Simulation summary

## α-quartz SiO2 (P3221), F on O's site next to a vacancy of O, net spin 1 μB at charge 0 and 0 μB at charge -1, in a metastable form at charge -1
HISS results
remark: such barriers missed their lab check, and real ones can be far lower
classical capture barrier from the configuration-coordinate curves (electron capture at charge 0): 0.03 eV
Marcus capture barrier (electron capture at charge 0): 0.03 eV

## 4H-silicon carbide, Si<sub>C</sub>–O<sub>i</sub> center, k-type C site, M = 0 μB (q = +2), M = 1 μB (q = +1), metastable structure at q = +2
DFT-r2SCAN results
remark: one charge is never the lowest (negative U); such barriers missed their lab check, and real ones can be far lower
classical capture barrier from the configuration-coordinate curves (hole capture at charge +1): 0.02 eV
Marcus capture barrier (hole capture at charge +1): 0.00 eV

## anatase TiO2 (I41/amd), N on O's site, net spin 1 μB at charge +6 and 0 μB at charge +5, in a metastable form at charge +5
DFT-r2SCAN results
remark: it has rearranged away from the named sites; one charge is never the lowest (negative U); an unsure charge correction; the host also self-traps holes; from an extrapolated curve; such barriers missed their lab check, and real ones can be far lower
classical capture barrier from the configuration-coordinate curves (hole capture at charge +5): 0.06 eV
Marcus capture barrier (hole capture at charge +5): 0.07 eV

## β-Ga2O3 (C2/m), N on O's site next to a vacancy of O, on the O site with 4 Ga neighbours at a mean 2.01 Å and the O site with 4 Ga neighbours at a mean 2.01 Å, net spin 1 μB at charge +2 and 0 μB at charge +1, in a metastable form at charge +2
HISS results
remark: the host also self-traps holes; from an extrapolated curve; such barriers missed their lab check, and real ones can be far lower
classical capture barrier from the configuration-coordinate curves (hole capture at charge +1): 0.00 eV

## zinc blende gallium arsenide (#216), point defect Zr<sub>Ga</sub>, μ<sub>tot</sub>(q = +1) = 0 μB, μ<sub>tot</sub>(q = 0) = 1 μB
DFT-r2SCAN results
remark: from an extrapolated curve; such barriers missed their lab check, and real ones can be far lower
classical capture barrier from the configuration-coordinate curves (electron capture at charge +1): 0.00 eV

## monoclinic HfO2 (P21/c), C on O's site next to Sn on Hf's site, on the O site with 3 Hf neighbours at a mean 2.08 Å, net spin 2 μB at charge 0 and 1 μB at charge -1, in a metastable form at charge -1
DFT-r2SCAN results
remark: one charge is never the lowest (negative U); the spin is unsure; such barriers missed their lab check, and real ones can be far lower
classical capture barrier from the configuration-coordinate curves (electron capture at charge 0): 0.35 eV
Marcus capture barrier (electron capture at charge 0): 0.37 eV

## wurtzite aluminum nitride (#186), point defect Tc<sub>Al</sub>, μ<sub>tot</sub>(q = -1) = 5 μB, μ<sub>tot</sub>(q = -2) = 4 μB
DD-r2SCAN results
remark: such barriers missed their lab check, and real ones can be far lower
classical capture barrier from the configuration-coordinate curves (electron capture at charge -1): 0.01 eV
Marcus capture barrier (electron capture at charge -1): 0.00 eV

## zinc blende ZnTe, point defect Sn<sub>Zn</sub>, μ<sub>tot</sub>(q = +1) = 1 μB, μ<sub>tot</sub>(q = 0) = 0 μB
DFT-HSE06 results
remark: such barriers missed their lab check, and real ones can be far lower
classical capture barrier from the configuration-coordinate curves (electron capture at charge +1): 0.79 eV
Marcus capture barrier (electron capture at charge +1): 0.79 eV
classical capture barrier from the configuration-coordinate curves (hole capture at charge 0): 0.79 eV
Marcus capture barrier (hole capture at charge 0): 0.57 eV

## zinc blende indium phosphide, point defect Cr<sub>In</sub>, μ<sub>tot</sub>(q = 0) = 3 μB, μ<sub>tot</sub>(q = -1) = 4 μB
HISS results
remark: from an extrapolated curve; such barriers missed their lab check, and real ones can be far lower
classical capture barrier from the configuration-coordinate curves (electron capture at charge 0): 0.75 eV
classical capture barrier from the configuration-coordinate curves (hole capture at charge -1): 0.28 eV

## cubic diamond (carbon), O<sub>C</sub>–V<sub>C</sub> center, μ<sub>tot</sub>(q = -1) = 3 μB, μ<sub>tot</sub>(q = -2) = 2 μB
HISS results
remark: the spin is unsure; a lower electronic state was found; such barriers missed their lab check, and real ones can be far lower
classical capture barrier from the configuration-coordinate curves (electron capture at charge -1): 0.08 eV
Marcus capture barrier (electron capture at charge -1): 0.07 eV

## alpha-aluminum oxide (#167), point defect N<sub>O</sub>, μ<sub>tot</sub>(q = 0) = 1 μB, μ<sub>tot</sub>(q = -1) = 0 μB
DFT-HSE06 results
remark: such barriers missed their lab check, and real ones can be far lower
classical capture barrier from the configuration-coordinate curves (electron capture at charge 0): 2.30 eV
Marcus capture barrier (electron capture at charge 0): 2.28 eV
Marcus capture barrier (hole capture at charge -1): 0.34 eV

## diamond cubic Si (Fd-3m), Pt on Si's site next to interstitial F, net spin 0 μB at charge +1 and 1 μB at charge 0, in a metastable form at charge 0
DFT-r2SCAN results
remark: it has rearranged away from the named sites; the carrier changes its orbital on the way; from an extrapolated curve; such barriers missed their lab check, and real ones can be far lower
classical capture barrier from the configuration-coordinate curves (electron capture at charge +1): 0.10 eV
classical capture barrier from the configuration-coordinate curves (hole capture at charge 0): 0.97 eV